[PBE] HfCs2Cl6 (Fm-3m, cubic): ρ_calc = 3.505 g/cm3, mean nearest-neighbour distance = 2.768 Å, cell parameter a = 10.76 Å, average nearest-neighbor distance at the 6-coordinate Hf site = 2.471 Å [experiment: density 3.9 g/cm³ (single crystal), a = 10.395 Å (K2PtCl6 type)]
[r2SCAN+D4] Mg2ZnO3 (P-3m1), -1.6% uniaxial strain along [0001]: static ε_r = 12.7
[LDA] CsCl-type ZrCu: DOS within ~0.2 eV of E_F = 1.339 states/eV per atom, Fermi velocity averaged over the Fermi surface = 3.109 10⁵ m/s
[PBEsol] VHf2NbO8 (Cmm2): formation energy = -3.08 eV/atom
[PBE] MoWO6, nanosheet, biaxial strain ε_∥ = +1.6%: calculated direct gap E_g,dir = 2.457 eV
[MACE-MPA-0 (machine-learned potential)] GaInN2 (P3m1, trigonal), uniaxial [1-100] strain of -3% (remark: without LO-TO splitting): highest Γ-point phonon frequency = 642 cm⁻¹
[PET-OMat-S (machine-learned potential)] Ga3In2Zr3 (P-6m2, hexagonal): cell volume per atom = 21.4 Å³/atom
[vdW-DF-cx] TiZrPb2O6 (R3m, rhombohedral): cell volume per atom = 13.4 Å³/atom